Computed values

cubic yttrium oxide (No. 206), N-for-O substitution complexed with a N-for-O substitution, charge +3, spin 1/2, about C1 symmetry, nucleus: Y with 5 O at 2.15 to 2.31 Å and 1 N at 2.62 Å, 3.35 Å from the atom with the most spin
functional: r2SCAN on HSE06 geometries
remark: the isotropic part lacks core polarization
isotropic ⁸⁹Y hyperfine coupling a: -10.3 MHz
axial ⁸⁹Y hyperfine coupling b (A∥ = a + 2b): -1.97 MHz

bare Cu(111) surface, band of the C-C stretch of CH bonded to two C and Ru (the higher in wavenumber of 2 such; 2 modes per cell) at the reacting site after the step RuCp2 → Ru(C5H5)* + C5H5*, 0.9 nm² cell
functional: rev-vdW-DF2
remark: such values missed their lab check in r2SCAN+rVV10; the product may have lower forms
harmonic wavenumber (intensity-weighted mean): 1339 cm-1

amorphous oxide with a metal composition of In:Ga:Zn = 4:1:1, In atom (bonded to 6 O; to 5 O without the defect; 2.95 Å from the defect) at interstitial H (charge -1; as a hydroxyl; nearest metals Zn at 2.4 Å, In at 2.6 Å, In at 2.7 Å, In at 3.0 Å and In at 3.3 Å)
functional: HSE06 on r2SCAN geometries
remark: such values missed their lab check, which had only other elements; a learned potential made the glass; metals trap two of the electrons, and in HSE06 such forms are almost never as stable as charge +1; includes a lasting rearrangement of the glass
quadrupole coupling C_Q of ¹¹⁵In: 296 MHz

Al0.25Ga0.75N with SiO2 films on its polar faces, O atom (bonded to 1 Si at 1.64 Å and 2 Ga at 1.95 to 2.10 Å; 2.1 Å from the defect's centre; 0.6 Å into the amorphous SiO2 from the interface at the metal face (0001) of Al0.25Ga0.75N) at a Ga dangling bond (backed by three N) (charge +1; 0.7 Å into the Al0.25Ga0.75N from the interface at the metal face (0001) of Al0.25Ga0.75N) in a stack
functional: r2SCAN ΔSCF on HSE06 geometries
remark: atoms' shifts narrowly missed their lab check; one small model of the interface
core-level O 1s binding-energy shift (relative to the mean line inside the amorphous SiO2 without the defect): -0.23 eV